Calculated properties

Crystal  Method  Remark  Dissociation energy at 0 K [eV]
gas-phase dissociation Ge(SiMe3)Cl3⁻ → Ge(SiMe3)Cl2⁻ + Cl  ωB97M-V//ωB97X-D3(BJ)  not checked against measurements  2.47
gas-phase dissociation W(CO)4(SMe2)⁺ → W(CO)3(SMe2) + CO⁺  ωB97M-V//ωB97X-D3(BJ)  not checked against measurements  9.16